{"formula": "triclinic C₂₀H₁₂F₆O₄", "sg": "P-1, No. 2", "xc": "r2SCAN+rVV10", "nearest-neighbour bond length d(C–H) [Å]": 1.08, "nearest-neighbour bond length d(C–O) [Å]": 1.22, "nearest-neighbour bond length d(C–F) [Å]": 1.33, "shortest C–C bond length [Å]": 1.35}